DFT results

LaAlO₃ perovskite, (001)-oriented film under -3% biaxial strain, space group I4/mcm
functional: r²SCAN+rVV10
remark: not checked against measurements
average distance from La to its bonded neighbors: 2.612 angstrom
minimum first-shell bond length R_min of La: 2.531 angstrom
effective co-ordination number of lanthanum: 11.2
greatest distance of any La atom from its ideal site: 0.00 angstrom
average distance from Al to its bonded neighbors: 1.871 angstrom
minimum first-shell bond length R_min of Al: 1.846 angstrom